First-principles data

surface-hydroxylated m-HfO2(001) (7.6 OH_br/nm²), Cl atom (in ClHf; bonded to Hf) of the adsorbed product of the step O-H* + (O)2HfCl2* → (O)3HfCl* + HCl (earlier: HfCl4 binds at O-H and loses Cl as HCl, then the grafted group loses Cl as HCl to another O-H), at a coverage of 0.95/nm² by HSE06 ΔSCF on r2SCAN+rVV10 geometries (remark: not checked against measurements; the product may have lower forms) => core-level Cl 2p3/2 binding-energy shift (relative to Cl bonded to Hf in gaseous HfCl4) -2.53 eV
hydroxylated anatase TiO2(001), with 4.7 terminal OH per nm², Cl atom (in Cl3Si; bonded to Si; one of 3 alike) of the adsorbed product of the step O-H* + SiCl4 → O-SiCl3* + HCl, coverage 0.78 per nm² by HSE06 ΔSCF on r2SCAN+rVV10 geometries (remark: not checked against measurements; the real surface's full reconstruction is left out; the product may have lower forms) => core-level Cl 2p3/2 binding-energy shift (relative to Cl bonded to Si in gaseous SiCl4) -1.11 eV
surface-hydroxylated m-ZrO2(-111) (4.5 OH_br/nm²), Cl atom (bonded to Zr of the surface; accepting an H bond from O) of reacted HfCp2Cl2 (split into C10H10ClHf (on O) and Cl (on Zr)), at a coverage of 0.75/nm² by PBEsol ΔSCF on r2SCAN+rVV10 geometries (remark: not checked against measurements; other products may be lower) => core-level Cl 2p3/2 binding-energy shift (relative to Cl bonded to Hf in gaseous HfCp2Cl2) -1.64 eV
clean Al(111) surface, Cl atom (in Cl3Ti; bonded to Ti) of the adsorbed product of the step TiCl4 → TiCl3* + Cl*, at a coverage of 0.91/nm² by RPBE ΔSCF on r2SCAN+rVV10 geometries (remark: not checked against measurements; the product may have lower forms) => core-level Cl 2p3/2 binding-energy shift (relative to Cl bonded to Ti in gaseous TiCl4, after adding the adsorbate-free surface's work function) -3.56 eV
clean TiN(100), Cl atom (bonded to Ti of the surface) of the adsorbed product of the step BCl3 → BCl2* + Cl*, at a coverage of 0.86/nm² by RPBE ΔSCF on r2SCAN+rVV10 geometries (remark: not checked against measurements; the product may have lower forms) => core-level Cl 2p3/2 binding-energy shift (relative to Cl bonded to B in gaseous BCl3, after adding the adsorbate-free surface's work function) -6.13 eV
clean GaN(10-10), Cl atom (bonded to 2 Ga of the surface) of reacted Si2Cl6 (split into Cl4Si2 (on Ga and N) and 2 × Cl (on Ga)), at a coverage of 1.01/nm² by r2SCAN ΔSCF on r2SCAN+rVV10 geometries (remark: not checked against measurements; other products may be lower) => core-level Cl 2p3/2 binding-energy shift (relative to Cl bonded to Si in gaseous Si2Cl6) -2.48 eV, initial-state part of the Cl 2p3/2 shift (relative to Cl bonded to Si in gaseous Si2Cl6) -0.44 eV, final-state (screening) part of the Cl 2p3/2 shift (relative to Cl bonded to Si in gaseous Si2Cl6) -2.04 eV
clean Ru(0001) surface, Cl atom (bonded to Nb, and to Ru of the surface; one of 2 alike) of intact adsorbed NbCl5, at a coverage of 0.99/nm² by PBEsol ΔSCF on r2SCAN+rVV10 geometries (remark: not checked against measurements) => core-level Cl 2p3/2 binding-energy shift (relative to Cl bonded to Nb in gaseous NbCl5, a mean over 5 such atoms, after adding the adsorbate-free surface's work function) -1.80 eV
bare Cu(110), Cl atom (in ClMoO2; bonded to Mo, and to Cu of the surface) of the adsorbed product of the step MoO2Cl2 → MoO2Cl* + Cl*, coverage 0.93 per nm² by r2SCAN ΔSCF on r2SCAN+rVV10 geometries (remark: not checked against measurements; not fully relaxed in its magnetic state; the product may have lower forms) => core-level Cl 2p3/2 binding-energy shift (relative to Cl bonded to Mo in gaseous MoO2Cl2, after adding the adsorbate-free surface's work function) -3.12 eV, initial-state part of the Cl 2p3/2 shift (relative to Cl bonded to Mo in gaseous MoO2Cl2, after adding the adsorbate-free surface's work function) -0.36 eV, final-state (screening) part of the Cl 2p3/2 shift (relative to Cl bonded to Mo in gaseous MoO2Cl2, after adding the adsorbate-free surface's work function) -2.76 eV
clean Co(0001) surface, Cl atom (in AlCl2; bonded to Al) of the adsorbed product of the step AlCl3 → AlCl2* + Cl*, at a coverage of 1.19/nm² by r2SCAN ΔSCF on r2SCAN+rVV10 geometries (remark: not checked against measurements; the product may have lower forms) => core-level Cl 2p3/2 binding-energy shift (relative to Cl bonded to Al in gaseous AlCl3, after adding the adsorbate-free surface's work function) -2.45 eV, initial-state part of the Cl 2p3/2 shift (relative to Cl bonded to Al in gaseous AlCl3, after adding the adsorbate-free surface's work function) -0.34 eV, final-state (screening) part of the Cl 2p3/2 shift (relative to Cl bonded to Al in gaseous AlCl3, after adding the adsorbate-free surface's work function) -2.11 eV
clean Rh(111) surface, Cl atom (bonded to 3 Rh of the surface) of the adsorbed product of the step TaCl5 → TaCl4* + Cl*, at a coverage of 1.01/nm² by RPBE ΔSCF on r2SCAN+rVV10 geometries (remark: not checked against measurements; the product may have lower forms) => core-level Cl 2p3/2 binding-energy shift (relative to Cl bonded to Ta in gaseous TaCl5, a mean over 5 such atoms, after adding the adsorbate-free surface's work function) -2.29 eV
clean Pd(111) surface, Cl atom (in Cl3Si; bonded to Si, and to Pd of the surface) of reacted SiHCl3 (split into Cl3Si (on Pd) and H (on Pd)), at a coverage of 0.95/nm² by PBEsol ΔSCF on r2SCAN+rVV10 geometries (remark: not checked against measurements; other products may be lower) => core-level Cl 2p3/2 binding-energy shift (relative to Cl bonded to Si in gaseous SiHCl3, after adding the adsorbate-free surface's work function) -2.97 eV
OH-terminated amorphous Ta2O5 (4.7 OH nm⁻²), Cl atom (in Cl3Ti; bonded to Ti; accepting an H bond from O; one of 3 alike) of the adsorbed product of the step O-H* + TiCl4 → O-TiCl3* + HCl, at a coverage of 0.79/nm² by PBEsol ΔSCF on r2SCAN+rVV10 geometries (remark: not checked against measurements; one small patch, and a learned potential made the glass; the surface is metastable, as it has a lower form; the product may have lower forms) => core-level Cl 2p3/2 binding-energy shift (relative to Cl bonded to Ti in gaseous TiCl4) -2.86 eV
OH-terminated amorphous Al2O3 (7.2 OH nm⁻²), Cl atom (bonded to Nb; one of 5 alike) of intact adsorbed NbCl5, at a coverage of 0.90/nm² by r2SCAN ΔSCF on r2SCAN+rVV10 geometries (remark: not checked against measurements; one small patch, and a learned potential made the glass; the surface is metastable, as it has a lower form) => core-level Cl 2p3/2 binding-energy shift (relative to Cl bonded to Nb in gaseous NbCl5, a mean over 5 such atoms) -1.78 eV, initial-state part of the Cl 2p3/2 shift (relative to Cl bonded to Nb in gaseous NbCl5, a mean over 5 such atoms) -0.99 eV, final-state (screening) part of the Cl 2p3/2 shift (relative to Cl bonded to Nb in gaseous NbCl5, a mean over 5 such atoms) -0.79 eV
hydroxylated wurtzite ZnO(0001), with 5.6 bridging OH per nm², Cl atom (bonded to Hf) of intact adsorbed HfCl4, coverage 0.92 per nm² by PBEsol ΔSCF on r2SCAN+rVV10 geometries (remark: not checked against measurements; the slab has an unscreened polarization field; a bond of the surface opens) => core-level Cl 2p3/2 binding-energy shift (relative to Cl bonded to Hf in gaseous HfCl4) -3.58 eV
clean Pt(111) surface, Cl atom (in Cl4Ta; bonded to Ta, and to Pt of the surface; one of 2 alike) of the adsorbed product of the step TaCl5 → TaCl4* + Cl*, at a coverage of 0.94/nm² by PBEsol ΔSCF on r2SCAN+rVV10 geometries (remark: not checked against measurements; the program warned about the relaxation's electronic state; the product may have lower forms) => core-level Cl 2p3/2 binding-energy shift (relative to Cl bonded to Ta in gaseous TaCl5, a mean over 5 such atoms, after adding the adsorbate-free surface's work function) -2.10 eV
clean β-Si3N4(0001) surface, Cl atom (bonded to N of the surface) of reacted ClF3 (split into Cl (on N) and 3 × F (on Si)), at a coverage of 0.67/nm² by HSE06 ΔSCF on r2SCAN+rVV10 geometries (remark: not checked against measurements; the surface is metastable, as it has a lower form; other products may be lower; less sure, as electrons probably drifted into a level that the hole pulls down) => core-level Cl 2p3/2 binding-energy shift (relative to Cl bonded to 3 F in gaseous ClF3) -6.75 eV
clean GaAs(110), Cl atom (bonded to Ga of the surface) of the adsorbed product of the step TiCl4 → TiCl3* + Cl*, at a coverage of 0.74/nm² by HSE06 ΔSCF on r2SCAN+rVV10 geometries (remark: not checked against measurements; the product may have lower forms) => core-level Cl 2p3/2 binding-energy shift (relative to Cl bonded to Ti in gaseous TiCl4) -3.25 eV
bare Ta(110), Cl atom (bonded to 4 Ta of the surface) of reacted WCl5 (split into ClW (on Ta) and 4 × Cl (on Ta)), coverage 0.81 per nm² by r2SCAN ΔSCF on r2SCAN+rVV10 geometries (remark: not checked against measurements; other products may be lower) => core-level Cl 2p3/2 binding-energy shift (relative to Cl bonded to H in gaseous HCl, after adding the adsorbate-free surface's work function) -2.61 eV, initial-state part of the Cl 2p3/2 shift (relative to Cl bonded to H in gaseous HCl, after adding the adsorbate-free surface's work function) 1.65 eV, final-state (screening) part of the Cl 2p3/2 shift (relative to Cl bonded to H in gaseous HCl, after adding the adsorbate-free surface's work function) -4.26 eV
bare β-Ga2O3(010), Cl atom (bonded to Hf, and to 2 Ga of the surface) of intact adsorbed HfCl4, coverage 0.73 per nm² by PBEsol ΔSCF on r2SCAN+rVV10 geometries (remark: not checked against measurements; the surface is metastable, as it has a lower form; at best metastable, as a reacted form is lower; a bond of the surface opens) => core-level Cl 2p3/2 binding-energy shift (relative to Cl bonded to Hf in gaseous HfCl4) -0.45 eV
Si(100)-(2×1) with one NH2 and one H coadsorbed on each dimer in a non-alternating arrangement along the row, Cl atom (bonded to Si; Cl-Si 2.13 Å) of intact adsorbed SiCl4, at a coverage of 0.85/nm² by HSE06 ΔSCF on r2SCAN+rVV10 geometries (remark: not checked against measurements) => core-level Cl 2p3/2 binding-energy shift (relative to Cl bonded to Si in gaseous SiCl4) -3.58 eV
clean Ge(100)-p(2×2) with buckled dimers, Cl atom (bonded to Ta; Cl-Ta 2.33 Å; one of 3 alike) of intact adsorbed TaCl5, at a coverage of 0.78/nm² by PBEsol ΔSCF on r2SCAN+rVV10 geometries (remark: not checked against measurements; less sure, as electrons probably drifted into a level that the hole pulls down) => core-level Cl 2p3/2 binding-energy shift (relative to Cl bonded to Ta in gaseous TaCl5, a mean over 5 such atoms) -2.21 eV
bare h-La2O3(0001), Cl atom (bonded to Hf) of intact adsorbed HfCl4, at a coverage of 0.83/nm² by r2SCAN ΔSCF on r2SCAN+rVV10 geometries (remark: not checked against measurements; a little less sure, as it converged slowly) => core-level Cl 2p3/2 binding-energy shift (relative to Cl bonded to Hf in gaseous HfCl4) -2.81 eV, final-state (screening) part of the Cl 2p3/2 shift (relative to Cl bonded to Hf in gaseous HfCl4) -1.00 eV
bare In0.5Ga0.5As(110), Cl atom (bonded to In of the surface) of reacted Cl2 (split into Cl (on In) and Cl (on As)), coverage 0.69 per nm² by r2SCAN ΔSCF on r2SCAN+rVV10 geometries (remark: not checked against measurements; the alloy is an ordered stand-in; other products may be lower) => core-level Cl 2p3/2 binding-energy shift (relative to Cl bonded to Cl in gaseous Cl2) -5.44 eV, initial-state part of the Cl 2p3/2 shift (relative to Cl bonded to Cl in gaseous Cl2) -2.79 eV, final-state (screening) part of the Cl 2p3/2 shift (relative to Cl bonded to Cl in gaseous Cl2) -2.65 eV
(101)-oriented α-cristobalite SiO2 with a single-silanol surface concentration of 4.9 × 10¹⁴ cm⁻², Cl atom (in C6H18BiClSbSi2; bonded to Bi; accepting an H bond from O) of the adsorbed product of the step O-BiCl2* + Sb(SiMe3)3 → O-BiCl(Sb(SiMe3)2)* + SiMe3Cl (earlier: BiCl3 binds at O-H and loses Cl as HCl), at a coverage of 0.61/nm² by r2SCAN ΔSCF on r2SCAN+rVV10 geometries (remark: not checked against measurements; the product may have lower forms; less sure, as electrons probably drifted into a level that the hole pulls down) => core-level Cl 2p3/2 binding-energy shift (relative to Cl bonded to Bi in gaseous BiCl3) -1.39 eV, final-state (screening) part of the Cl 2p3/2 shift (relative to Cl bonded to Bi in gaseous BiCl3) -0.89 eV